Computed values

MACE-MPA-0 (machine-learned potential) gives a neutral lanthanum-on-copper antisite (La_Cu) in La4CuZn [P4/mmm] (24-atom cell, from the pure elements) a formation energy of 0.90 eV.